First-principles data

| Formula | Space group | Method | Result |
|---|---|---|---|
| intermetallic HfTiLi | P4/nmm | DFT (PBEsol) | DOS within ~0.2 eV of E$_F$ 1.048 states/eV per atom; Voigt–Reuss–Hill shear modulus 21.81 GPa; aggregate Young's modulus Y (VRH) 54.97 GPa; C11 92.00 GPa; C12 48.33 GPa; C13 29.58 GPa |
| NiCuAl2 | P4/mmm | PET-OMat-S (machine-learned potential) | Voigt–Reuss–Hill shear modulus 56.35 GPa; aggregate Young's modulus Y (VRH) 148.9 GPa; C11 248.6 GPa; C12 45.35 GPa; C13 123.7 GPa; C33 166.0 GPa |